DFT results

Crystal, Symmetry, System, Theory, Density of states within about 0.4 eV of the Fermi level [states/eV per atom]
YRuRh₂C, Cmmm, "Ir substitutional on Rh, 1 of 12 replaced", PBEsol, 0.516